First-principles data

LiRbS$_{4}$Tb$_{2}$ in Cmcm, no. 63 | r²SCAN | splitting of the top two valence bands 0.00 eV